Simulation summary

| Formula | Symmetry | System | Theory | Remark | Result |
|---|---|---|---|---|---|
| zinc-blende SiC | - | substitutional Fe on the Si site (FeSi), 3C polytype, charge -1, spin 5/2, about Td symmetry, nucleus: Si with 4 C at 1.88 to 1.89 Å, 4.35 Å from the atom with the most spin, mean of 6 alike | HSE06 hybrid DFT | the isotropic part lacks core polarization | isotropic HFCC of ²⁹Si -0.17 MHz; ²⁹Si anisotropic hyperfine parameter b (with A∥ = a + 2b) -0.18 MHz |
| α-Al2O3 | - | Si–Zn defect pair (SiAl–ZnAl), charge +1, spin 1/2, about C1 symmetry, nucleus: Zn with 6 O at 1.92 to 2.24 Å, part of the defect, 2.07 Å from the atom with the most spin | PBEsol on HSE06 geometries | - | eQV_zz/h (⁶⁷Zn) -26.8 MHz; Voronoi spin population of the atom 0.143 electrons |
| monoclinic HfO2 | P21/c | C on O's site next to interstitial Cu, charge 0, spin 1/2, on the O site with 4 Hf at a mean 2.20 Å, about C1 symmetry, nucleus: Hf with 6 O at 2.04 to 2.31 Å and 1 C at 2.21 Å, 2.21 Å from the atom with the most spin | HSE06 hybrid DFT | - | Voronoi spin population of the atom 0.009 electrons; atomic d spin population ρd (PAW sphere) 0.002 electrons |
| ZnGaInO4 | No. 10 | N–vacancy defect pair (NO–VZn), cations ordered, before electron capture at the O site with 3 In + 1 Zn (2.12 Å mean bond length), after it at the O site with 2 Ga + 2 Zn (1.99 Å mean bond length), net moment 0 μB at charge +3 and 1 μB at charge +2 | DD-r2SCAN | it has rearranged away from the named sites; the same atoms are lower as another defect; an unsure charge correction; from an extrapolated curve; such barriers missed their lab check, and real ones can be far lower | Eb,n (classical, CC diagram, q = +3 before capture) 0.01 eV |
| non-crystalline In-Zn oxide of metal composition In:Zn = 5:1 | - | O atom (neighbours In at 2.04 Å (which has 6 O), In at 2.09 Å (6 O), In at 2.09 Å (5 O)), defect-free quenched configuration #5 | HSE06 ΔSCF on r2SCAN geometries | not checked against measurements; a learned potential made the glass | O 1s core-level binding energy shift relative to the O average in the defect-free film -0.45 eV |
| polar orthorhombic (Pca21) ZrO2 with Ho on 18.8% of the cation sites and compensating vacancies on 4.69% of the O sites | - | zero external stress, random alloy modelled by one Zr26Ho6O61 SQS | r2SCAN+rVV10 | the polar phase is strongly distorted; a more distorted form of the stress-free polar phase is lower | mean Born effective charge on Ho atoms 3.92 e; mean Born effective charge on Zr atoms 5.29 e; mean Born effective charge on O atoms -2.64 e |
| H3PO4 attack on a GaCl2(H2O)-NH2 cluster representing GaN with Ga–N bond rupture in aqueous medium | - | 3 additional explicit water molecules, 1 M etchant, pathway in which the metal first binds the incoming group | ωB97M-V/SMD//B3LYP-D4 | this method missed its lab check; the metal has fewer neighbors than in many solids, so may react far more easily than its film; the metal may hold too few waters; ωB97M-V's barriers on metals are below measured ones | gas-phase electronic energy term in the Gibbs free energy barrier ΔG‡ at 25 °C 6.8 kJ mol⁻¹; implicit-solvent correction to the activation free energy at 25 °C 63.7 kJ mol⁻¹; zero-point energy contribution to the Gibbs free energy of activation at 25 °C -16.1 kJ mol⁻¹; thermal enthalpy contribution to ΔG‡ at 25 °C 1.1 kJ mol⁻¹; entropic contribution (−TΔS‡) to the Gibbs free energy of activation at 25 °C -5.0 kJ mol⁻¹ |
| SiO2 on the polar faces of 4H-SiC | - | O atom (bonded to 2 Si at 1.60 to 1.61 Å with an angle of 150°; 3.1 Å from the defect's centre; 3.6 Å into the amorphous SiO2 from the interface at the Si face (0001) of 4H-SiC) at an O vacancy with added 2 H (charge 0; 1.0 Å into the amorphous SiO2 from the interface at the Si face (0001) of 4H-SiC) in a stack | PBEsol ΔSCF on HSE06 geometries | atoms' shifts narrowly missed their lab check; one small model of the interface | O 1s binding energy shift relative to the average inside the defect-free amorphous SiO2 -0.40 eV; initial-state O 1s CLS vs. the mean line of the defect-free a-SiO2 interior -0.23 eV; total minus initial-state O 1s BE shift, both measured from the mean line inside the amorphous SiO2 with the defect absent -0.17 eV |
| the aqueous cleavage of the In-O bond of In(OH)2(H2O)-OSn(OH)3 (a cluster model of an oxide of In, Ga, Zn or Sn, such as IGZO or ITO) by HCl | - | 3 further explicit waters, etchant at 1 mol/L, its parts already together, a path on which the metal first binds the new group | ωB97M-V/C-PCM//B3LYP-D4 | this method missed its lab check; the metal has fewer neighbors than in many solids, so may react far more easily than its film; the metal may hold too few waters; ωB97M-V's barriers on metals are below measured ones; forms with a further bridge, which can be much lower, were left out | largest free energy barrier at 25 °C measured from the reactants or any preceding minimum 53.1 kJ mol⁻¹; log10 k (Eyring, per bond, k in s⁻¹, 25 °C, 1 M preassociated etchant) 3.5 |
| one Mn atom adsorbed on clean p(2×2)-reconstructed Si(100) with asymmetric dimers | - | - | r2SCAN+rVV10 | this method missed its lab check on barriers; the search for paths was incomplete; the adatom is metastable, as it's lower once it enters or rearranges the surface; it may sink or react before it hops; a saddle lies slightly off the traced path; probably depends on the cell's size; assumes that the spin changes freely along the path; functionals disagree on its spin | second-lowest directional hopping barrier for surface diffusion 0.385 eV |
| F-substituted N site in an a-HfO2 layer stack contacted by TiN(001) electrodes | - | outermost electrode layer at interface 1, site coordinated by 5 Ti, 8.6×10¹³ cm⁻² | r2SCAN meta-GGA | one site in one model | shortest interatomic distance from the F atom to a bonded neighbor, Ti 2.230 Å; QTAIM atomic charge of F -0.87 e |
| CoSi2 | No. 225 | vacancy-mediated migration of Pd, initial Pd substitution on the Si sublattice with an Si vacancy, most stable pair places Pd on a Co site, chemical-potential bounds set by the pure elements or zero vacancy formation energy, no other compounds considered | RPBE on r2SCAN geometries | the same calculation in r2SCAN missed its lab check; a structure wasn't relaxed in its final electronic state; an upper bound; diffusion in real samples may be far faster | diffusion activation energy at the equilibrium vacancy concentration under Co-rich conditions 2.20 eV; diffusion activation energy at the equilibrium vacancy concentration under Si-rich conditions 2.82 eV |
| aqueous half-reaction [TiF(OH)3(H2O)2] + H⁺ + e⁻ ⇌ [TiF(OH)2(H2O)3] | - | - | r2SCAN-D4/SMD//B3LYP-D4 with no outer waters | the same calculation in ωB97M-V/SMD missed its lab check; the method's mean absolute error on like measurements is 0.26 V | E°_red (vs. SHE) -0.96 V |
| otherwise adsorbate-free GaAs(110) surface | - | reaction C(CH3)3* → H* + CH2C(CH3)2(g) (β-hydride elimination; the group's β H atom goes to the Ga atom that bore the alkyl) at two bonded surface atoms (Ga-C(CH3)3 and bare As), lateral cell area of 1.35 nm² | HSE06-D3(BJ)//r2SCAN+rVV10 | not checked against measurements; the surface rearranged as it relaxed | energy change of reaction, final state = separated products 1.26 eV; surface reaction energy excluding product desorption 0.81 eV; desorption energy of the volatile product 0.46 eV |
| cubic BN (F-43m) with Sn on 3.12% of the B sites (2.7×10²¹ cm⁻³) | - | periodic array of neutral dopants, at the undoped r2SCAN lattice | r2SCAN meta-GGA | not checked against measurements | average relative lattice constant change expected on relaxing the supercell 1.485 %; relative change in lattice parameter per unit dopant concentration 5.59 Å³; theoretical lattice-strain contribution to the doping-induced band gap change -0.058 eV |
| gaseous Fe(iPr-amd)2 | - | name: bis(N,N'-diisopropylacetamidinato)iron | G0W0@ωB97X-D3(BJ)//ωB97X-D3(BJ) | not checked against measurements | EB of occupied level 13 (numbered from the HOMO, degenerate levels grouped) 10.9 eV; EB of occupied level 14 (numbered from the HOMO, degenerate levels grouped) 11.6 eV; EB of occupied level 15 (numbered from the HOMO, degenerate levels grouped) 11.6 eV; EB of occupied level 16 (numbered from the HOMO, degenerate levels grouped) 11.7 eV; EB of occupied level 17 (numbered from the HOMO, degenerate levels grouped) 11.8 eV; EB of occupied level 18 (numbered from the HOMO, degenerate levels grouped) 11.9 eV |
| gas-phase ion-pair formation e⁻ + MgCp2(OH2) → MgCp2⁻ + H2O⁺ + e⁻ | - | - | PBE0-D3(BJ)//ωB97X-D3(BJ) | not checked against measurements | Eth (thermochemical, 0 K) 12.87 eV |
| the gas-phase ligand exchange MoHCl4 + AlH3 → MoH2Cl3 + AlH2Cl | - | - | PW6B95-D3(BJ)//ωB97X-D3(BJ) | not checked against measurements | enthalpy of reaction at 298 K -109.0 kJ mol⁻¹ |
| amorphous-phase GeSe | - | reaction Ge-Se + NH3 → Ge-NH2 + H-Se of one molecule with one Ge-Se bond, at one 2.4 Å bond picked as typical, with the attacked Ge bonded to 2 Se and 2 Ge, and the leaving Se to 2 Ge at an angle of 96° to the bond, with the molecule beside it, before it reacts | r2SCAN+rVV10 | a learned potential made the glass; other bonds change too | internuclear distance r between the attacked germanium and the leaving selenium 2.45 Å; separation between the Ge under attack and the incoming molecule's N 3.36 Å; d(N_molecule–H_transferred) 1.03 Å; separation between the departing selenium and the hydrogen being transferred 2.22 Å |
| amorphous SiO2 with a free OH density of 1.4 nm⁻² | - | etch step (*O)2SiF2 + HF(g) + NH3(g) → (*O)SiF3 + *OH + NH3(g) (HF breaking the Si-O back bond, with NH3 as the proton's relay; once the site has reacted with 1 HF), central Si with r(Si–F) = 1.58, 1.58 Å and r(Si–O) = 1.59, 1.61 Å before reaction, scissile bond 1.59 Å, A_cell = 1.45 nm² | HSE06-D3(BJ)//r2SCAN+rVV10 | one patch of a glass that a learned potential made; one site of one small amorphous model; other bonds change too; the product has a lower form; the surface is metastable, as it has a lower form | theoretical HOMO–LUMO gap of the thin slab after the step (including surface states, any gaseous product removed) 6.76 eV; vacuum-referenced energy of the slab's highest occupied state after reaction and desorption of any volatile product -8.70 eV; E_LUMO − E_vac of the slab (after the step, any gaseous product desorbed) -1.94 eV |
| zircon (ZrSiO4) | - | Al interstitial (Al(i)) | DD-RSH-CAM | this charge state isn't settled | d_min(Al–O), q = +3 1.80 Å; d_min(Al–O), q = +1 1.68 Å; d_min(Al–O), q = 0 1.69 Å; d_min(Al–O), q = -1 1.70 Å; d_min(Al–O), q = -3 1.81 Å |
| Ru on the Si site at the (011) twin boundary in MnP-type NiSi | - | 3.01 solute atoms/nm² | r2SCAN meta-GGA | the solute changed the boundary's structure | minimum Ru-Si distance 2.41 Å; minimum Ru-Ni distance 2.50 Å; Q_Bader of solute Ru -0.36 e; change in grain boundary normal expansion with respect to the clean boundary 0.10 Å |
| a shorted capacitor of polar (Pca21) Hf0.5Zr0.5O2 (001) between RuAl(110) electrodes | - | 8 cation planes thick, ordered alloy, CsCl-type RuAl strained to fit the film, abrupt single-domain model, polarization counted from cubic fluorite, with 1/2 H added for each outermost cation at its top interface | r2SCAN+rVV10 | not checked against measurements | ΦBn(P↑) − ΦBn(P↓), averaged over both interfaces 0.18 eV; net energy change on reversing the polarization from down to up 0.05 J/m^2; top-electrode voltage at which both polarization states are equally stable (to first order) -0.04 V |
| one H atom on free-standing single-layer 1H-WS2 with an opposite-face S divacancy of minimal separation | - | - | rev-vdW-DF2 on r2SCAN+rVV10 geometries | r2SCAN+rVV10 missed the one such barrier measured; partly strain, at r2SCAN+rVV10's lattice constant | energy at the translocation transition state referenced to the gas-phase atom -1.95 eV; ETS for penetration relative to ½ H2 0.47 eV; energy at the transition state for passing through, with respect to adsorption on the pristine sheet -1.41 eV |
| gaseous AlMe3(AsH3) | - | name: (arsine)trimethylaluminium | binary-encounter-Bethe (BEB) theory on Hartree-Fock orbitals with an ωB97M-V threshold | this method missed its lab check | σ_max (total electron-impact ionization) 17.8 Å² |
| polar orthorhombic (Pca21) ZrO2 with Ge on 3.12% of the cation sites and Ce on 3.12% of the cation sites | - | stress-free, one quasi-random Zr30GeCeO64 cell, single domain, axis 1 the long one and 3 along the polarization as counted from fluorite | GGA-PBEsol | not checked against measurements | elastic constant C11 334 GPa; elastic constant C22 366 GPa; elastic constant C33 362 GPa; elastic constant C23 127 GPa; elastic constant C13 108 GPa; elastic constant C12 134 GPa |
| N on O's site in amorphous Ga-Zn oxide (Ga:Zn = 1:1) | - | at an O site originally bonded to Ga at 1.85 Å, Ga at 1.89 Å, Zn at 2.12 Å, Zn at 2.25 Å | HSE06 hybrid DFT | a learned potential made the glass; not checked against measurements, and a related check on crystals missed; the RPA puts such levels lower in energy; one site in one model | charge-state transition level (+1/−1) under the CBM 1.57 eV |
| zinc-blende GeSi | - | substitutional Ir on the Ge site (IrGe), ordered host, 1×10²⁰ defects per cm³ in charge state 0, spin 2S = 1 | HSE06 (partly with r2SCAN force constants) + T-matrix and Boltzmann transport | the same calculation in r2SCAN missed its lab check; leaves out scattering by the defect's spin or reorientation; from a small supercell, whose images affect the defect strongly; the real, disordered material conducts heat much less well | mode-averaged phonon scattering rate at 0.5 THz due solely to defect-induced mass disorder 0.027 ns⁻¹; mode-averaged phonon scattering rate at 1 THz due solely to defect-induced mass disorder 0.57 ns⁻¹; mode-averaged phonon scattering rate at 1.5 THz due solely to defect-induced mass disorder 5.3 ns⁻¹; mode-averaged phonon scattering rate at 2 THz due solely to defect-induced mass disorder 67 ns⁻¹; mode-averaged phonon scattering rate at 3 THz due solely to defect-induced mass disorder 57 ns⁻¹; mode-averaged phonon scattering rate at 4 THz due solely to defect-induced mass disorder 37 ns⁻¹ |
| C(100)-(2×1) diamond surface bearing two F per surface dimer, one on each atom | - | etch step (*C)2(*CF)CF + HF(g) → (*C)(*CF)CF2 + *CH (HF breaking the C-C back bond), 1.01 nm² slab model | HSE06-D3(BJ)//r2SCAN+rVV10 with a ωB97M-V cluster correction | not checked against measurements | energy change on adsorption of the intact reactant (negative if bound) -0.06 eV; E_rxn (product minus isolated reactants) 4.90 eV |
| H2O2-mediated cleavage of the Si-N bond of the silicon nitride cluster model SiF3-N(SiH3)2 in water, the O-O bond of H2O2 staying intact | - | microsolvated by 3 extra waters, 1 mol/L etchant, associative route, not the most favorable path found | ωB97M-V/C-PCM//B3LYP-D4 | this method missed its lab check; ωB97M-V's Si-N barriers are far below those from measured etch rates | largest free energy barrier at 25 °C measured from the reactants or any preceding minimum 65.8 kJ mol⁻¹ |
| amorphous-phase CaMgSi2O6 | - | reaction Si-O + HF → Si-F + H-O of one molecule with one Si-O bond, one scissile bond (1.62 Å, chosen for a low TS), attacked Si center bound to 4 O, leaving-group O to 1 Si and 2 Mg at 110° and 120° to the scissile bond | r2SCAN+rVV10 | this method missed its lab check on reaction energies; a learned potential made the glass; other bonds change too; the search is unsure in glasses with a metal; the attacked bond doesn't fully break | change in Gibbs free energy on reaction at 1 bar per gaseous species and 25 °C -0.26 eV; change in Gibbs free energy on reaction at 1 bar per gaseous species and 400 °C 0.32 eV; change in Gibbs free energy on reaction at 1 bar per gaseous species and 900 °C 1.08 eV |
| CdSe | P63mc | Hg on Cd's site at the I2 stacking fault on (0001), charge 0 | r2SCAN (VASP) | not checked against measurements | segregation energy at the site closest to the fault plane (negative = bound) -0.009 eV; change in the fault energy per 1% of sites (of the Cd sites, estimated for a dilute random solution) -0.2 mJ/m² |